PbCuCmSe3 (Cmcm)
functional: r2SCAN+rVV10 shifted to the HSE06 gap
na(589 nm): 3.86
refractive index nb at 589 nm: 3.57
RI at 589 nm (along c): 3.52

C₃H₇CoNO₇ (P2₁2₁2₁, orthorhombic)
functional: r2SCAN+U+rVV10
E_f: -0.86 eV atom⁻¹

Co(NH3)6(SeCN)Cl2 (C2/m)
functional: hybrid DFT (HSE06)
theoretical min. direct gap: 4.28 eV
theoretical band gap with SOC: 4.17 eV

GeLaOZn (P4/nmm, tetragonal)
functional: DFT (r2SCAN)
V/N: 19.1 A^3/atom

Zr6InAl (P4/mmm)
functional: DFT (r2SCAN)
imaginary part of the interband dielectric function at 0.5 eV: 70
imaginary part of the interband dielectric function at 0.75 eV: 64
imaginary part of the interband dielectric function at 1 eV: 51
imaginary part of the interband dielectric function at 1.25 eV: 37
imaginary part of the interband dielectric function at 1.5 eV: 30
imaginary part of the interband dielectric function at 2 eV: 22

B₂Ca₂FeRu (P4̄m2, tetragonal)
functional: r2SCAN+rVV10
bare intraband plasma frequency ħω_p: 2.60 eV
lowest principal unscreened plasma frequency: 0.94 eV
lowest plasmon energy: 11.51 eV
−ε′/ε″ (633 nm): 0.24
fraction of incident sunlight absorbed by an opaque specimen: 51 %
VLT (10 nm film): 48 %

CuZrF6 (P-1)
functional: r2SCAN shifted to the HSE06 gap
direct optical absorption onset E_onset at 1 μm⁻¹: 4.78 eV
theoretical absorption edge offset above Eg: 0.06 eV
direct optical absorption onset E_onset at 10 μm⁻¹: 6.50 eV
α at 589 nm (direct transitions only): 0.00 per μm
theoretical maximum power conversion efficiency of a 0.5 μm thick solar cell from direct absorption: 0.0 %

C₁₁H₁₂ClNO₄S (P1̄, triclinic)
functional: r2SCAN+rVV10
principal EFG component Vzz at the N site: -11.4 ×10²¹ V/m²
N-site field-gradient asymmetry parameter: 0.10
size of the N NMR quadrupolar coupling CQ: 5.66 MHz
highest N NQR frequency: 4.38 MHz
principal EFG component Vzz at the S site: 5.24 ×10²¹ V/m²
S-site field-gradient asymmetry parameter: 0.41

ScCo6Al5 (Cmmm)
functional: DFT (r2SCAN)
plasma energy: 3.35 eV
Fermi-surface rms average of vF: 5.21 ×10⁵ m/s
bulk resistivity × electron mean free path: 24.1 ×10⁻¹⁶ Ω m²
ωp,min: 2.82 eV
ħω_p (max): 3.65 eV
best-axis ρλ: 20.4 ×10⁻¹⁶ Ω m²

Cs2NdSmSe4 (P2/m)
functional: r2SCAN+rVV10
VB1–VB2 splitting: 0.00 eV

AgPdPtSc (Pmmm, orthorhombic)
functional: DFT (r2SCAN)
Sc 3d orbital occupancy per atom: 1.8
DOS-weighted average of E − EF over occupied Sc 3d states: -3.56 eV
Pd 4d orbital occupancy per atom: 9.3
DOS-weighted average of E − EF over occupied Pd 4d states: -3.62 eV
Pt 5d orbital occupancy per atom: 9.1
DOS-weighted average of E − EF over occupied Pt 5d states: -3.77 eV

Al₂NbZn (I4̄m2, tetragonal)
functional: DFT (r2SCAN)
Bader volume averaged over Nb sites: 19.4 Å³
Bader volume averaged over Zn sites: 17.0 Å³
Bader volume averaged over Al sites: 13.0 Å³